Computed values

* diamond cubic elemental silicon (space group Fd3̄m), nitrogen in an interstitial position (Nᵢ), charge 0, spin 1/2, about Cs symmetry, nucleus: Si with 4 Si at 2.29 to 2.36 Å, 2.29 Å from the atom with the most spin, mean of 2 alike: DD-PBE0 on HSE06 geometries net spin within the atom's Voronoi cell 0.028 electrons